Calculated properties

bare monoclinic ZrO2(001), etch step CCl4(g) → CCl3 (near the surface, with no covalent bond to it) + Cl (on 2 Zr), where the CCl3 is held as a cation (CCl4 breaking its C-Cl bond), 1.07 nm² cell
functional: r²SCAN+rVV10
remark: the saddle may be that of another motion; the surface is metastable, as it has a lower form
Cl-C separation at the saddle point (bond broken in the reaction): 3.07 Å
minimum possible magnitude of the TS imaginary frequency: 46 cm^-1